## ErAsO4 in I41/amd
r2SCAN results
electron mass (in the ab plane): 0.48 m_e
electron mass (along c): 0.42 m_e

## Ag$_2$Mg$_2$TeO$_6$ in #12
r2SCAN results
electron mass (at 4° from the normal to the ab plane): 0.42 m_e
electron mass (along b): 0.59 m_e
electron mass (at 4° from a): 0.66 m_e

## C8H12ClN3O3S in P21
r²SCAN+rVV10 results
electron mass (along a): 1.6 m_e
electron mass (normal to the ab plane): 49 m_e

## Tl3Y3PaS8 in R-3m
r²SCAN+rVV10 results
electron mass (in the ab plane): 2.0 m_e
electron mass (along c): 1.7 m_e

## La$_2$NiGaSe$_5$ in #36
r2SCAN results
electron mass (along a): 0.34 m_e
electron mass (along c): 0.97 m_e
electron mass (along b): 12 m_e

## Rb$_2$CaCdAs$_2$ in #115
r²SCAN+rVV10 results
electron mass (in the ab plane): 0.14 m_e
electron mass (along c): 0.20 m_e

## U2O2Cl4F in Cmmm
r²SCAN+U results
electron mass (along b): 1.5 m_e
electron mass (along a): 3.4 m_e

## CuTcO$_4$Br in #2
r2SCAN results
electron mass (at 12° from a): 2.7 m_e
electron mass (at 12° from [01−1]): 25 m_e
electron mass (at 23° from [111]): 32 m_e

## Rb3OsH7 in Fmm2
r2SCAN results
electron mass (along b): 0.42 m_e
electron mass (along c): 2.0 m_e
electron mass (along a): 2.6 m_e

## Rb$_2$VCl$_3$F in #71
r²SCAN+U+rVV10 results
electron mass (along b): 0.50 m_e
electron mass (along c): 35 m_e
electron mass (along a): 47 m_e

## C$_4$H$_4$ClN$_3$ in #14
r²SCAN+rVV10 results
electron mass (at 5° from c): 2.6 m_e
electron mass (along b): 5.1 m_e
electron mass (at 5° from the normal to the bc plane): 13 m_e

## Rb$_2$NaBr$_3$ in #15
r²SCAN+rVV10 results
electron mass (along c): 0.37 m_e
electron mass (along b): 0.38 m_e
electron mass (normal to the bc plane): 0.38 m_e

## Na3BiCd2O6 in C2/m
r2SCAN results
electron mass (at 9° from the normal to the ab plane): 0.37 m_e
electron mass (across that direction): 0.34 m_e

## Hg$_2$IrBr$_8$ in #12
r²SCAN+rVV10 results
electron mass (at 14° from the normal to the bc plane): 3.9 m_e
electron mass (along b): 12 m_e
electron mass (at 14° from c): 41 m_e

## Pb$_3$Se$_2$S in #71
r²SCAN+rVV10 results
electron mass (along c): 0.17 m_e
electron mass (along a): 0.17 m_e
electron mass (along b): 0.18 m_e

## NaHgBr$_3$ in #2
r²SCAN+rVV10 results
electron mass (at 14° from [1−11]): 0.29 m_e
electron mass (at 22° from [110]): 0.45 m_e
electron mass (at 22° from [011]): 0.57 m_e